Relaxed structures from a DFT study of RuCl4 adsorbed on Al-terminated RuAl(100) precovered with 5.6 Cl per nm²

They can include metastable forms and reference structures, such as a clean host or a free molecule. Learned potentials proposed many of the starting structures, and made any amorphous part.

A slab (Al48Cl10Ru37), relaxed in rev-vdW-DF2 with the first 48 atoms held:
95
Lattice="10.7907 0 0 -4.1503 9.9606 0 0 0 25" pbc="T T F"
Al 0 0 6
Al 4.15 0.83 6
Al 8.3 1.66 6
Al 1.66 2.49 6
Al 5.81 3.32 6
Al -0.83 4.15 6
Al 3.32 4.98 6
Al 7.471 5.81 6
Al 0.83 6.64 6
Al 4.98 7.471 6
Al -1.66 8.3 6
Al 2.49 9.131 6
Ru 2.075 0.415 7.496
Ru 6.225 1.245 7.496
Ru -0.415 2.075 7.496
Ru 3.735 2.905 7.496
Ru 7.886 3.735 7.496
Ru 1.245 4.565 7.496
Ru 5.395 5.395 7.496
Ru -1.245 6.225 7.496
Ru 2.905 7.056 7.496
Ru 7.055 7.886 7.496
Ru 0.415 8.716 7.496
Ru 4.565 9.546 7.496
Al 0 0 8.993
Al 4.15 0.83 8.993
Al 8.3 1.66 8.993
Al 1.66 2.49 8.993
Al 5.81 3.32 8.993
Al -0.83 4.15 8.993
Al 3.32 4.98 8.993
Al 7.471 5.81 8.993
Al 0.83 6.64 8.993
Al 4.98 7.471 8.993
Al -1.66 8.3 8.993
Al 2.49 9.131 8.993
Ru 2.075 0.415 10.489
Ru 6.225 1.245 10.489
Ru -0.415 2.075 10.489
Ru 3.735 2.905 10.489
Ru 7.886 3.735 10.489
Ru 1.245 4.565 10.489
Ru 5.395 5.395 10.489
Ru -1.245 6.225 10.489
Ru 2.905 7.056 10.489
Ru 7.055 7.886 10.489
Ru 0.415 8.716 10.489
Ru 4.565 9.546 10.489
Al 0.026 0.016 11.996
Al 4.139 0.797 11.99
Al 8.292 1.67 11.99
Al 1.634 2.467 11.99
Al 5.795 3.313 11.973
Al -0.84 4.153 11.993
Al 3.32 4.963 11.973
Al 7.484 5.826 11.975
Al 0.842 6.636 11.99
Al 4.989 7.489 11.975
Al -1.655 8.331 11.996
Al 2.496 9.122 11.993
Ru 6.21 1.242 13.506
Ru -0.454 2.092 13.545
Ru 3.715 2.875 13.47
Ru 7.823 3.766 13.489
Ru 1.248 4.55 13.506
Ru 5.417 5.428 13.473
Ru -1.244 6.254 13.49
Ru 2.958 7.01 13.489
Ru 7.052 7.881 13.518
Ru 0.446 8.686 13.545
Ru 4.592 9.557 13.49
Ru 2.078 0.42 13.564
Al -0.004 0.032 14.938
Al 4.171 0.801 14.944
Al 8.253 1.694 14.941
Al 1.625 2.498 14.943
Al 5.759 3.321 14.911
Al -0.871 4.175 14.89
Al 3.341 4.934 14.911
Al 0.88 6.61 14.941
Al -1.629 8.309 14.938
Al 2.529 9.102 14.89
Al 7.527 5.805 15.02
Al 4.954 7.521 15.02
Ru 2.11 0.468 16.76
Cl 4.534 4.104 16.779
Cl -1.768 4.848 16.848
Cl 6.279 6.721 16.795
Cl 3.496 8.533 16.847
Cl 7.594 1.94 17.012
Cl 1.361 6.096 17.012
Cl 10.595 0.072 17.172
Cl 4.436 0.816 17.177
Cl 1.537 2.748 17.177
Cl -1.518 8.147 17.173

A slab (Al48Cl10Ru37), relaxed in rev-vdW-DF2 with the first 48 atoms held:
95
Lattice="10.7907 0 0 -4.1503 9.9606 0 0 0 25" pbc="T T F"
Al 0 0 6
Al 4.15 0.83 6
Al 8.3 1.66 6
Al 1.66 2.49 6
Al 5.81 3.32 6
Al -0.83 4.15 6
Al 3.32 4.98 6
Al 7.471 5.81 6
Al 0.83 6.64 6
Al 4.98 7.471 6
Al -1.66 8.3 6
Al 2.49 9.131 6
Ru 2.075 0.415 7.496
Ru 6.225 1.245 7.496
Ru -0.415 2.075 7.496
Ru 3.735 2.905 7.496
Ru 7.886 3.735 7.496
Ru 1.245 4.565 7.496
Ru 5.395 5.395 7.496
Ru -1.245 6.225 7.496
Ru 2.905 7.056 7.496
Ru 7.055 7.886 7.496
Ru 0.415 8.716 7.496
Ru 4.565 9.546 7.496
Al 0 0 8.993
Al 4.15 0.83 8.993
Al 8.3 1.66 8.993
Al 1.66 2.49 8.993
Al 5.81 3.32 8.993
Al -0.83 4.15 8.993
Al 3.32 4.98 8.993
Al 7.471 5.81 8.993
Al 0.83 6.64 8.993
Al 4.98 7.471 8.993
Al -1.66 8.3 8.993
Al 2.49 9.131 8.993
Ru 2.075 0.415 10.489
Ru 6.225 1.245 10.489
Ru -0.415 2.075 10.489
Ru 3.735 2.905 10.489
Ru 7.886 3.735 10.489
Ru 1.245 4.565 10.489
Ru 5.395 5.395 10.489
Ru -1.245 6.225 10.489
Ru 2.905 7.056 10.489
Ru 7.055 7.886 10.489
Ru 0.415 8.716 10.489
Ru 4.565 9.546 10.489
Al 4.146 0.789 11.993
Al 8.29 1.668 11.973
Al 1.635 2.47 11.982
Al 5.796 3.33 11.956
Al -0.832 4.152 12.001
Al 3.307 4.993 11.981
Al 7.508 5.821 11.984
Al 0.829 6.63 12.001
Al 4.969 7.502 11.979
Al -1.652 8.305 12.016
Al 2.49 9.142 11.998
Al -4.112 9.944 11.981
Ru 3.706 2.882 13.438
Ru 5.416 5.442 13.436
Ru 6.224 1.302 13.496
Ru -0.44 2.037 13.489
Ru 7.836 3.722 13.494
Ru 1.258 4.543 13.536
Ru -1.227 6.21 13.546
Ru 2.902 7.059 13.523
Ru 7.039 7.868 13.536
Ru 4.593 9.585 13.485
Ru 2.082 0.413 13.555
Ru 0.454 8.691 13.562
Al 4.167 0.816 14.923
Al 1.638 2.491 14.944
Al 5.722 3.394 14.862
Al -0.863 4.116 14.894
Al 3.38 4.966 14.89
Al -1.649 8.277 14.936
Al 2.542 9.188 14.903
Al -4.13 9.933 14.948
Al 8.296 1.688 15.039
Al 7.491 5.818 14.976
Al 0.847 6.601 15.008
Al 4.961 7.49 14.957
Ru 2.102 0.549 16.747
Cl 4.568 4.119 16.739
Cl 7.375 0.394 16.808
Cl 9.207 3.075 16.802
Cl 4.424 7.362 17.045
Cl 7.406 5.7 17.118
Cl 1.072 6.19 17.123
Cl 4.387 0.922 17.163
Cl 1.616 2.826 17.187
Cl -1.519 8.25 17.155
Cl 6.483 9.941 17.176

A slab (Al48Cl6Ru36), relaxed in rev-vdW-DF2 with the first 48 atoms held:
90
Lattice="10.7907 0 0 -4.1503 9.9606 0 0 0 25" pbc="T T F"
Al 0 0 6
Al 4.15 0.83 6
Al 8.3 1.66 6
Al 1.66 2.49 6
Al 5.81 3.32 6
Al -0.83 4.15 6
Al 3.32 4.98 6
Al 7.471 5.81 6
Al 0.83 6.64 6
Al 4.98 7.471 6
Al -1.66 8.3 6
Al 2.49 9.131 6
Ru 2.075 0.415 7.496
Ru 6.225 1.245 7.496
Ru -0.415 2.075 7.496
Ru 3.735 2.905 7.496
Ru 7.886 3.735 7.496
Ru 1.245 4.565 7.496
Ru 5.395 5.395 7.496
Ru -1.245 6.225 7.496
Ru 2.905 7.056 7.496
Ru 7.055 7.886 7.496
Ru 0.415 8.716 7.496
Ru 4.565 9.546 7.496
Al 0 0 8.993
Al 4.15 0.83 8.993
Al 8.3 1.66 8.993
Al 1.66 2.49 8.993
Al 5.81 3.32 8.993
Al -0.83 4.15 8.993
Al 3.32 4.98 8.993
Al 7.471 5.81 8.993
Al 0.83 6.64 8.993
Al 4.98 7.471 8.993
Al -1.66 8.3 8.993
Al 2.49 9.131 8.993
Ru 2.075 0.415 10.489
Ru 6.225 1.245 10.489
Ru -0.415 2.075 10.489
Ru 3.735 2.905 10.489
Ru 7.886 3.735 10.489
Ru 1.245 4.565 10.489
Ru 5.395 5.395 10.489
Ru -1.245 6.225 10.489
Ru 2.905 7.056 10.489
Ru 7.055 7.886 10.489
Ru 0.415 8.716 10.489
Ru 4.565 9.546 10.489
Al -0.001 0.017 11.979
Al 4.156 0.823 11.967
Al 8.282 1.672 12.002
Al 1.651 2.493 11.967
Al 5.851 3.293 11.989
Al -0.84 4.159 11.998
Al 3.279 5.007 11.989
Al 7.475 5.792 11.983
Al 0.848 6.628 12.002
Al 4.962 7.468 11.983
Al -1.644 8.306 11.979
Al 2.502 9.124 11.998
Ru 3.734 2.904 13.431
Ru 5.387 5.382 13.426
Ru -0.427 2.108 13.467
Ru -1.275 6.204 13.5
Ru 7.078 7.919 13.481
Ru 0.45 8.718 13.467
Ru 4.556 9.51 13.5
Ru 2.057 0.388 13.583
Ru 6.252 1.245 13.595
Ru 1.235 4.59 13.595
Ru 7.881 3.741 13.651
Ru 2.912 7.053 13.651
Al 4.155 0.825 14.761
Al 1.653 2.493 14.761
Al 10.736 0.045 14.896
Al 8.38 1.606 14.913
Al 5.748 3.347 14.905
Al 3.369 4.933 14.905
Al 7.4 5.861 14.89
Al 0.749 6.694 14.913
Al 5.054 7.424 14.89
Al -1.597 8.268 14.896
Al -0.83 4.157 15.025
Al 2.497 9.133 15.025
Cl 6.333 6.801 16.837
Cl 9.8 0.667 16.877
Cl 4.445 3.971 16.854
Cl -0.663 7.643 16.877
Cl -0.752 4.157 17.193
Cl 2.467 9.204 17.193
